Ga₂Al₄N₃As₃ [P3m1]; vdW-DF3-opt1; electronic DOS in a window of about ±0.4 eV centered on the Fermi energy: 0.090 states/eV per atom
Zr2Pd3Te10 [P-1]; r2SCAN+rVV10; electronic DOS in a window of about ±0.4 eV centered on the Fermi energy: 0.451 states/eV per atom
Ba2MgGa4Al3 [P-4m2]; HSE12s; electronic DOS in a window of about ±0.4 eV centered on the Fermi energy: 0.266 states/eV per atom
Hf₃Rh₂Al₃ [P6̄2m]; DFT (PBEsol); electronic DOS in a window of about ±0.4 eV centered on the Fermi energy: 0.512 states/eV per atom